DFT results

At the LAK with a full core hole on r2SCAN geometries level, an O atom (neighbours Zn at 1.97 Å (which has 4 O), Zn at 1.97 Å (4 O), Zn at 1.98 Å (4 O), Zn at 2.25 Å (4 O); 2.31 Å from the defect) at an O vacancy (charge 0; the missing O was bonded to 4 Zn; nearest metals Zn at 1.7 Å, Zn at 1.8 Å, Zn at 2.0 Å, Zn at 3.1 Å and Zn at 3.3 Å) in amorphous gallium-zinc oxide (1:2 Ga:Zn) (1 eV line broadening, absolute energy scale set by the measured peak of ZnO) (remark: such values missed their lab check; a learned potential made the glass) shows an oxygen K-edge photoabsorption onset (defined by σ reaching 0.25 Mb) of 531.23 eV, a center of mass of the O K-edge XAS spectrum between 528 and 548 eV of 538.21 eV, a location of the 1st of 2 maxima in the O K-edge absorption cross-section of 535.3 eV and a hν at the 2nd of 2 O K-edge absorption maxima of 542.3 eV.
According to r2SCAN, one C atom replacing Si in the vicinity of the Al2O3/4H-SiC(0001) interface (5.9 Å inside 4H-SiC from interface 1, where its Si face (0001) meets Al2O3, site bonded to 4 C) (remark: one site in one model; shallow levels aren't counted) has a stable charge state q for all Fermi levels in the 4H-SiC gap of 0.00 e.
According to HSE06, Be on Al's site next to S on N's site in wurtzite AlN (P63mc) (charge +1, spin 1/2, about Cs symmetry, nucleus: Al with 4 N at 1.87 to 1.90 Å, 1.9 Å from the atom with the most spin, mean of 2 alike) (remark: the isotropic part lacks core polarization) has a ²⁷Al Fermi contact coupling A_iso of -27.1 MHz and an axial part b of the aluminum-27 hyperfine interaction (A∥ = A_iso + 2b) of 1.22 MHz.
At the rev-vdW-DF2 level, the band of the umbrella of CH3 bonded to N (mixed with the antisymmetric deformation of CH3 bonded to N; 6 modes per cell) at the reacting site after the step Si-H* + Hf(NMe2)4 → Si-Hf(NMe2)3* + HNMe2 on 4H-SiC(0001) surface with each topmost Si atom terminated by one H (A_cell = 1.0 nm²) (remark: the product may have lower forms) shows an intensity-weighted centroid of the harmonic frequencies of 1403 1/cm.
At the rev-vdW-DF2 level, the reaction Ru(acac)2(CO)2* → Ru(CH3C(O)CHC(CH2)O)(acac)(CO)2* + H* on Ru(10-15) precovered with 1.2 acac per nm² (1.69 nm² cell, acac: acetylacetonate) shows a C-H separation at the saddle point for the dissociating bond of 1.41 Å, a modulus of the imaginary harmonic frequency of the transition structure on a rigid slab of 813 1/cm, a Q_ads^TS (Bader, net) of -1.55 e and a zero-point vibrational energy correction to the forward reaction barrier of -0.13 eV.
At the HSE06 level, V_Al–Ca_Al in α-Al2O3 (R-3c) (lowest formation energy configuration for each q) (remark: the supercell may bias an open shell's anisotropy; not checked against measurements) shows a strain derivative of the defect formation energy, dE_f/dε, for biaxial tension in the (001) plane, q = -3, EF at the VBM of -616 meV/%, a strain sensitivity of the defect formation energy under [100] uniaxial tensile stress, signed minimum over orientations (q = -3, Fermi level at VBM) of -267 meV/% and a formation energy change per unit tensile strain under [100] uniaxial stress, highest value over orientations, q = -3, EF at the valence band maximum of -150 meV/%.
At the DD-RSH-CAM level, an Ag_Y center in rhombohedral YOF (R-3m) (remark: less sure for a partly filled d or f shell; the carriers may be the host's own; a charge may not be stable; the host's gap may be too wide) shows a transition level (2+/0) above Ev of 2.49 eV and a transition level (2+/0) below Ec of 6.03 eV.
According to r2SCAN ΔSCF, an O atom (neighbours In at 2.17 Å (which has 5 O), In at 2.18 Å (4 O), In at 2.26 Å (6 O), In at 2.30 Å (6 O); 3.77 Å from the defect) at an O vacancy (charge 0; the missing O was bonded to 2 In and 1 Zn; nearest metals In at 1.5 Å, In at 1.9 Å, Zn at 2.1 Å, Zn at 3.6 Å and In at 3.6 Å) in amorphous indium-zinc oxide (2:1 In:Zn) (remark: not checked against measurements; a learned potential made the glass; includes a lasting rearrangement of the glass) has an O 1s core-level binding energy shift relative to the O average in the defect-free film of -0.24 eV.
According to ωB97M-V/C-PCM//B3LYP-D4, OH⁻-induced rupture of the Ge–Ge bond in the model germanium cluster GeH(GeH3)(OH)-GeH3 in water with N(CH3)4⁺ present (associative mechanism, 3 additional explicit waters, preformed etchant complex at 1 mol/L) (remark: this method missed its lab check; the vibrations don't confirm a saddle) has a ΔG‡ of TS2 (Ge–Ge scission, 25 °C) measured from the separated reactants of 53.2 kJ mol⁻¹.
At the rev-vdW-DF2 level, the elementary step SiHCl3* → SiCl3* + H* on the Si-terminated (10-12) surface of NbSi2 at a preadsorbed Si coverage of 13.7 nm⁻² (lateral cell area: 1.53 nm²) (remark: this method missed its lab check on clean surfaces' barriers; the layer has a lower arrangement that the search missed; the surface itself rearranges; the clean surface's value is doubtful) shows a coverage-induced shift of the transition-state energy from its clean-surface value, both relative to the gas phase of 0.38 eV.
According to HSE06-D3(BJ)//r2SCAN+rVV10, a neutral Al atom on Si's site in H-covered Si(001)-2×1, strained by −3.0% in its plane (2.22 nm² cell) (remark: its electronic state is in doubt; its k-points omit Γ, so the gap may be too wide) has a calculated gap of the thin slab with its surface states (with Al in the third atomic layer (under a dimer row)) of 0.35 eV, a highest occupied level of the slab (with Al in the third atomic layer (under a dimer row), relative to vacuum) of -5.20 eV, a lowest unoccupied level of the slab (with Al in the third atomic layer (under a dimer row), relative to vacuum) of -4.85 eV, a calculated gap of the thin slab with its surface states (with Al in the fourth atomic layer (between the dimer rows)) of 0.22 eV, a highest occupied level of the slab (with Al in the fourth atomic layer (between the dimer rows), relative to vacuum) of -5.03 eV and a lowest unoccupied level of the slab (with Al in the fourth atomic layer (between the dimer rows), relative to vacuum) of -4.81 eV.
At the RPBE-D3//r2SCAN+rVV10 level, CO2 adsorbed on bare monoclinic HfO2(001) (coverage 0.95 per nm², intact) (remark: the surface is metastable, as it has a lower form) shows an energy of adsorption, negative when adsorption is favorable of -1.24 eV.